DFT results

[transition-state theory on r2SCAN+rVV10 (no better than guessing on published processes)] H-terminated Si(110) (one H per top-layer Si atom) vs. amorphous HfO2 with 6.7 OH/nm², initial uptake of MoO2Cl2 with no inhibitor, partial pressure of the precursor: 10 Pa (remark: this method missed its lab check on sticking probabilities; first steps on ideal surfaces, not a film's selectivity; one patch of a glass that a learned potential made; the limits are for a further step that takes 1 s or no time; this approach missed its lab check on selectivity): lower limit of log10 of the uptake rate on H-terminated Si(110) over that on HfO2 (250 °C) = -13.0, lower limit of log10 of the uptake rate on H-terminated Si(110) over that on HfO2 (400 °C) = -13.9, lower limit of log10 of the uptake rate on H-terminated Si(110) over that on HfO2 (550 °C) = -12.4, upper limit of log10 of the uptake rate on H-terminated Si(110) over that on HfO2 (250 °C) = -9.9, upper limit of log10 of the uptake rate on H-terminated Si(110) over that on HfO2 (400 °C) = -8.7, upper limit of log10 of the uptake rate on H-terminated Si(110) over that on HfO2 (550 °C) = -7.8